Mg7CuO8 (P4/mmm), neutral O vacancy (site 1 of 4), 64-atom cell, from the pure elements by PBEsol => energy of formation 5.6 eV
BaSrTe2 (P4/mmm), neutral Sr-on-Ba antisite, 32-atom cell, from the pure elements by HSE06 (remark: doubtful: it includes the strain energy of another functional's geometry) => energy of formation 0.2 eV